rev-vdW-DF2 gives an ordered monolayer of the sulfonic acid C8H18O3S (R-SO3H → RSO3* + H*, R = octyl, H* on a surface anion) on HfO$_{2}$(001) (monoclinic, clean surface) (2.53 molecules per nm², 2 per cell) (remark: this kind of calculation missed its lab check; such tilts were far too large; includes a rearrangement of the surface) an average tail tilt angle from the surface normal of 62.5 °. rev-vdW-DF2 gives an ordered monolayer of the phosphonic acid C12H11O3P (R-PO(OH)2 → RPO3H* + ½ H2, R = biphenyl-4-yl) on W(110) (clean surface) (4.72 molecules per nm², 2 per cell) (remark: this kind of calculation missed its lab check; such tilts were far too large) an average tail tilt angle from the surface normal of 11.5 °. rev-vdW-DF2 gives an ordered monolayer of the thiol C12H23F3S (R-SH → RS* + H*, R = 12,12,12-trifluorododecyl, H* on a surface anion) on bare α-Al2O3(0001) (3.83 molecules per nm², 3 per cell) (remark: this kind of calculation missed its lab check; such tilts were far too large; includes a rearrangement of the surface; a surface atom has sunk, which raises the work function, and another form may be as low) an average tail tilt angle from the surface normal of 47.7 °. rev-vdW-DF2 gives an ordered monolayer of the thiol C4H10S (R-SH → RS* + H*, R = butyl, H* on a surface anion) on bare rutile SnO2(110) (4.66 molecules per nm², 2 per cell) (remark: this kind of calculation missed its lab check; sensitive to the slab's thickness; such tilts were far too large; the slab's gap closes, so charge may pass between its sides) an average tail tilt angle from the surface normal of 20.5 °. rev-vdW-DF2 predicts that an ordered monolayer of the alkyne C14H26 (R-C≡CH → RCC* + ½ H2, R = dodecyl) on bare Cu(111) (5.21 molecules per nm², 2 per cell) (remark: this kind of calculation missed its lab check; such tilts were far too large) has an average tail tilt angle from the surface normal of 30 °. rev-vdW-DF2 gives an ordered monolayer of the silanetriol C11H26O3Si (O-H* + R-Si(OH)3 → O-Si(OH)2R* + H2O, R = undecyl) on β-Si$_{3}$N$_{4}$(0001) terminated with 6.0 OH nm⁻² and 6.0 NH nm⁻² (4 molecules per nm², 2 per cell) (remark: this kind of calculation missed its lab check; such tilts were far too large; the silanes aren't cross-linked) an average tail tilt angle from the surface normal of 5 °. rev-vdW-DF2 predicts that an ordered monolayer of the thiol C18H38S (R-SH → RS* + H*, R = octadecyl, H* on a surface anion) on TiO$_{2}$(101) (anatase, clean surface) (5.17 molecules per nm², 2 per cell) (remark: this kind of calculation missed its lab check; such tilts were far too large; not every molecule is bonded to the surface; protons moved, so the layer isn't quite the equation's product) has an average tail tilt angle from the surface normal of 27 °. rev-vdW-DF2 gives an ordered monolayer of the thiol C6H6S (R-SH → RS* + H*, R = phenyl, H* on a surface anion) on bare (111)-oriented Cu$_{2}$O surface (4.84 molecules per nm², 3 per cell) (remark: this kind of calculation missed its lab check; such tilts were far too large; a non-stoichiometric surface may be more stable; the molecules pull a cation off the surface, and may etch it) an average tail tilt angle from the surface normal of 30.7 °. rev-vdW-DF2 predicts that an ordered monolayer of the thiol C18H38S (R-SH → RS* + ½ H2, R = octadecyl) on bare TiN(100) (4.48 molecules per nm², 2 per cell) (remark: this kind of calculation missed its lab check; such tilts were far too large) has an average tail tilt angle from the surface normal of 40 °. rev-vdW-DF2 predicts that an ordered monolayer of the thiol C12H10S (R-SH → RS* + H*, R = biphenyl-4-yl, H* on a surface anion) on WO$_{3}$(001) (monoclinic, clean surface) (3.69 molecules per nm², 2 per cell) (remark: this kind of calculation missed its lab check; such tilts were far too large; protons moved, so the layer isn't quite the equation's product) has an average tail tilt angle from the surface normal of 30 °. rev-vdW-DF2 predicts that an ordered monolayer of the phosphonic acid C6H7O3P (R-PO(OH)2 → RPO3H* + ½ H2, R = phenyl) on Ta(110) (clean surface) (3.72 molecules per nm², 2 per cell) (remark: this kind of calculation missed its lab check; such tilts were far too large) has an average tail tilt angle from the surface normal of 31.5 °. rev-vdW-DF2 gives an ordered monolayer of the thiol C18H38S (R-SH → RS* + H*, R = octadecyl, H* on a surface anion) on bare AlN(10-10) (2.59 molecules per nm², 2 per cell) (remark: this kind of calculation missed its lab check; such tilts were far too large) an average tail tilt angle from the surface normal of 63 °. rev-vdW-DF2 gives an ordered monolayer of the amine C18H39N (R-NH2 → RNH2*, R = octadecyl) on Co(0001) (clean surface) (5.44 molecules per nm², 2 per cell) (remark: this kind of calculation missed its lab check; such tilts were far too large) an average tail tilt angle from the surface normal of 20.5 °. rev-vdW-DF2 predicts that an ordered monolayer of the thiol C6H6S (R-SH → RS* + ½ H2, R = phenyl) on Mo(110) (clean surface) (4.77 molecules per nm², 2 per cell) (remark: this kind of calculation missed its lab check; such tilts were far too large) has an average tail tilt angle from the surface normal of 11.5 °. rev-vdW-DF2 predicts that an ordered monolayer of the alkene C6H12 (Si-H* + R-CH=CH2 → Si-CH2CH2R*, R = butyl) on Si(100)-(2×1), with one H on each dimer atom (3.38 molecules per nm², 2 per cell) (remark: this kind of calculation missed its lab check; such tilts were far too large) has an average tail tilt angle from the surface normal of 60 °. rev-vdW-DF2 predicts that an ordered monolayer of the thiol C11H22S (R-SH → RS* + ½ H2, R = undec-10-enyl) on Ru(0001) (clean surface) (4.54 molecules per nm², 2 per cell) (remark: this kind of calculation missed its lab check; such tilts were far too large) has an average tail tilt angle from the surface normal of 39 °. rev-vdW-DF2 gives an ordered monolayer of the phosphonic acid C12H27O3P (R-PO(OH)2 → RPO3H* + ½ H2, R = dodecyl) on bare Ir(111) (4.49 molecules per nm², 2 per cell) (remark: this kind of calculation missed its lab check; such tilts were far too large) an average tail tilt angle from the surface normal of 41 °. rev-vdW-DF2 gives an ordered monolayer of the silanetriol C6H7F9O3Si (O-H* + R-Si(OH)3 → O-Si(OH)2R* + H2O, R = 1H,1H,2H,2H-perfluorohexyl) on silanol-terminated alpha-quartz SiO$_{2}$(0001) (9.7 OH nm⁻², all geminal) (3.25 molecules per nm², 2 per cell) (remark: this kind of calculation missed its lab check; such tilts were far too large; the silanes aren't cross-linked) an average tail tilt angle from the surface normal of 6.5 °. rev-vdW-DF2 predicts that an ordered monolayer of the thiol C11H24S (R-SH → RS* + ½ H2, R = undecyl) on Pt(111) (clean surface) (4.28 molecules per nm², 2 per cell) (remark: this kind of calculation missed its lab check; such tilts were far too large) has an average tail tilt angle from the surface normal of 40 °. rev-vdW-DF2 predicts that an ordered monolayer of the phosphonic acid C8H19O3P (R-PO(OH)2 → RPO3H* + H*, R = octyl, H* on a surface anion) on bare wurtzite ZnO(10-10) (3.98 molecules per nm², 2 per cell) (remark: this kind of calculation missed its lab check; such tilts were far too large; a proton has passed between the heads, so the equation gives their average form) has an average tail tilt angle from the surface normal of 40.5 °.